Calculated properties

According to one-shot HSE06 on r2SCAN+rVV10 orbitals and geometries, a free-standing (-111) film of 5 cation layers cut from monoclinic (P21/c) HfO2 (with 1 HF taken up on each face per 44 Å² cell) (remark: not checked against measurements; sensitive to the arrangement of H) has a Δ(E$_{vac}$ − E$_{VBM}$) relative to the bare film (bulk VBM, mean of the two faces) of -0.40 eV.

According to HSE06 on r2SCAN+rVV10 geometries, a freestanding Hf$_{0.5}$Zr$_{0.5}$O$_2$ membrane with (010) faces and 6 cation layers, derived from the polar oIII polymorph (Pca2_1) (polar axis: c, ordering: alternate Hf and Zr planes, adsorbate loading per face: 2 H$_2$O per 27 Å²) (remark: not checked against measurements; the bare film is only metastable; sensitive to the arrangement of H) has a Δ(E$_{vac}$ − E$_{VBM}$) relative to the bare film (bulk VBM, mean of the two faces) of -0.46 eV.